DFT results

Task: estimate the DFT-r2SCAN result for Ca3In2P4 (space group Pnnm).
Answer: effective mass of electrons 0.41 m_e

Task: estimate the DFT-r2SCAN result for praseodymium yttrium sulfide (PrY3S6) (space group P21/m).
Answer: effective mass of electrons 0.74 m_e

Q: What does DFT-r2SCAN give for IrSbS (space group P21/c)?
A: The effective mass of electrons is 0.68 m_e.

Task: estimate the DFT-r2SCAN result for intermetallic Cs3RbHg2Sn2 (space group Pm).
Answer: effective mass of electrons 0.77 m_e

Task: estimate the r²SCAN+rVV10 result for C10H15Br2N3Zn (space group P-1).
Answer: effective mass of electrons 4.50 m_e

Q: What does r²SCAN+rVV10 give for ZrSnF6 (space group Cmme)?
A: The effective mass of electrons is 2.40 m_e.

Task: estimate the r²SCAN+U result for CuCoF5 (space group C2/c).
Answer: effective mass of electrons 36.00 m_e

Task: estimate the DFT-r2SCAN result for calcium gallium phosphide (CaGa2P2) (space group R-3m).
Answer: effective mass of electrons 0.36 m_e

Q: What does r²SCAN+rVV10 give for C16H13N3S (space group P-1)?
A: The effective mass of electrons is 5.10 m_e.

Q: What does DFT-r2SCAN give for CsAs3O8 (space group C2/c)?
A: The effective mass of electrons is 0.52 m_e.

Q: What does DFT-r2SCAN give for NaYb(CO3)F2 (space group Pnma)?
A: The effective mass of electrons is 35.00 m_e.

Q: What does DFT-r2SCAN give for cesium scandium oxide (CsScO2) (space group I-42d)?
A: The effective mass of electrons is 0.41 m_e.

Task: estimate the r²SCAN+U result for potassium manganese oxide (K2Mn3O7) (space group P-1).
Answer: effective mass of electrons 4.60 m_e

Q: What does DFT-r2SCAN give for NaLiSb2S4 (space group C2)?
A: The effective mass of electrons is 0.44 m_e.

Q: What does DFT-r2SCAN give for K2SiTe3O12 (space group R-3m)?
A: The effective mass of electrons is 0.35 m_e.

Task: estimate the r²SCAN+rVV10 result for C7H6BNO2 (space group P21/c).
Answer: effective mass of electrons 4.60 m_e

Task: estimate the DFT-r2SCAN result for Sr2(OH)2BrCl (space group P3m1).
Answer: effective mass of electrons 0.41 m_e

Task: estimate the r²SCAN+U result for mercury chromite (space group Fd-3m).
Answer: effective mass of electrons 0.32 m_e

Q: What does DFT-r2SCAN give for CuAl(SO4)2 (space group C2/m)?
A: The effective mass of electrons is 0.66 m_e.

Task: estimate the DFT-r2SCAN result for YbTcSi2O7 (space group C2).
Answer: effective mass of electrons 25.00 m_e

Task: estimate the r²SCAN+rVV10 result for C15H11NO2S6 (space group P-1).
Answer: effective mass of electrons 9.20 m_e

Task: estimate the r²SCAN+rVV10 result for CsGaAl2Cl8 (space group R-3).
Answer: effective mass of electrons 0.76 m_e

Task: estimate the r²SCAN+U result for sodium thallium manganese oxide (Na2TlMnO4) (space group P2/m).
Answer: effective mass of electrons 1.70 m_e

Task: estimate the DFT-r2SCAN result for yttrium hydroxysulfate (space group P21/c).
Answer: effective mass of electrons 7.20 m_e